First-principles data

hydroxylated (001) surface of monoclinic HfO₂ with 7.6 bridging OH per nm², recoil ejection of O from the surface, O recoil perpendicular to and away from the surface, site 0.78 Å below the outermost atom, 2 O–Hf surface bonds, cell area 1.06 nm², 0 K by r2SCAN molecular dynamics (remark: not checked against measurements) → outward kinetic energy left to the O once it has escaped (estimated after a recoil of 11.66 eV) 0.64 eV, outward kinetic energy left to the O once it has escaped (estimated after a recoil of 13.89 eV) 3.00 eV